Simulation summary

| crystal | space group | functional | remark | formation energy [eV per atom] |
|---|---|---|---|---|
| Te4Sb3AsI4 | Cm | HSE06+D3(BJ) | - | -0.35 |
| RhPt5 | Cmmm | LDA | doubtful: it includes the strain energy of another functional's geometry | 0.01 |